amorphous Ge16Se50Te34
functional: r2SCAN+rVV10
remark: a learned potential made the glass
density: 4.814 g/cm³
modulus of elasticity: 16.6 GPa
mean coordination number (MCN): 2.38
average bond length: 2.509 Å
formation energy: -0.0459 eV per atom

amorphous Si60B40 oxide
functional: r2SCAN+rVV10
remark: a learned potential made the glass
density: 2.104 g/cm³
modulus of elasticity: 44.2 GPa
cation coordination number (mean): 3.60
average bond length: 1.536 Å
formation energy: -2.80 eV per atom

a-Nb12Ni50Si38
functional: r2SCAN meta-GGA
remark: a learned potential made the glass
density: 6.997 g/cm³
mean coordination number (MCN): 11.8
average bond length: 2.568 Å
formation energy: -0.419 eV per atom

amorphous Ge25Se60Te15
functional: r2SCAN+rVV10
remark: a learned potential made the glass
density: 4.400 g/cm³
modulus of elasticity: 14.6 GPa
mean coordination number (MCN): 2.52
average bond length: 2.431 Å
formation energy: -0.124 eV per atom

non-crystalline Ta0.93Bi0.07O2.43
functional: r2SCAN+rVV10
remark: a learned potential made the glass
density: 7.456 g/cm³
modulus of elasticity: 86.2 GPa
cation coordination number (mean): 5.63
average bond length: 1.975 Å
formation energy: -2.94 eV per atom

non-crystalline As31Ge19Se50
functional: a learned potential
density: 4.239 g/cm³
number density (ρ_N): 33.36 atoms/nm³
average CN: 2.703

amorphous W70B18Nb12
functional: r2SCAN meta-GGA
remark: a learned potential made the glass
density: 15.92 g/cm³
mean coordination number (MCN): 12.2
average bond length: 2.782 Å
formation energy: 0.176 eV per atom

non-crystalline SiO2-B2O3-P2O5 (16.7 mol% B2O3 and 16.7 mol% P2O5, balance SiO2)
functional: r2SCAN+rVV10
remark: a learned potential made the glass
density: 2.214 g/cm³
modulus of elasticity: 51.7 GPa
cation coordination number (mean): 3.83
average bond length: 1.548 Å
formation energy: -2.66 eV per atom

amorphous Si oxynitride with 43% N
functional: r2SCAN+rVV10
remark: a learned potential made the glass
density: 2.650 g/cm³
modulus of elasticity: 144 GPa
cation coordination number (mean): 3.98
average bond length: 1.685 Å
formation energy: -2.02 eV per atom

a-Co0.5Fe0.4Zr0.1
functional: r2SCAN meta-GGA
remark: a learned potential made the glass
density: 8.079 g/cm³
mean coordination number (MCN): 12.6
average bond length: 2.616 Å
formation energy: 0.0118 eV per atom

non-crystalline Ag20Ge19S50Si11
functional: r2SCAN+rVV10
remark: a learned potential made the glass
density: 4.135 g/cm³
modulus of elasticity: 36.1 GPa
mean coordination number (MCN): 3.64
average bond length: 2.446 Å
formation energy: -0.301 eV per atom

non-crystalline SiO2-Al2O3-La2O3 (22.6 mol% Al2O3 and 6.5 mol% La2O3, balance SiO2)
functional: r2SCAN+rVV10
remark: a learned potential made the glass
density: 2.911 g/cm³
modulus of elasticity: 76.7 GPa
cation coordination number (mean): 4.38
average bond length: 1.821 Å
formation energy: -3.12 eV per atom

non-crystalline As26Te74
functional: r2SCAN+rVV10
remark: a learned potential made the glass
density: 5.498 g/cm³
modulus of elasticity: 18.9 GPa
mean coordination number (MCN): 2.37
average bond length: 2.715 Å
formation energy: 0.119 eV per atom

amorphous Zr75La25 oxynitride with 20% N
functional: r2SCAN+rVV10
remark: a learned potential made the glass
density: 5.712 g/cm³
modulus of elasticity: 121 GPa
cation coordination number (mean): 6.34
average bond length: 2.246 Å
formation energy: -3.25 eV per atom

amorphous Si78Mg22 oxynitride with 35% N
functional: r2SCAN+rVV10
remark: a learned potential made the glass
density: 2.774 g/cm³
modulus of elasticity: 131 GPa
cation coordination number (mean): 4.22
average bond length: 1.780 Å
formation energy: -2.24 eV per atom

non-crystalline Ge7S50Sb35Se8
functional: r2SCAN+rVV10
remark: a learned potential made the glass
density: 4.060 g/cm³
modulus of elasticity: 18.6 GPa
mean coordination number (MCN): 2.55
average bond length: 2.482 Å
formation energy: -0.203 eV per atom